Simulation summary

According to HISS, a regular Si-Si bond with added H near the interface of SiO2 on relaxed Si0.5Ge0.5(001) (0.7 Å into the Si0.5Ge0.5 from interface 2) (remark: one site in one model; the passivant doesn't stay bonded at the defect; the same calculation in HSE06 missed its lab check) has a trap energy E_T − E_V for the +1/-1 transition, with respect to the Si₀.₅Ge₀.₅ valence band of 0.77 eV.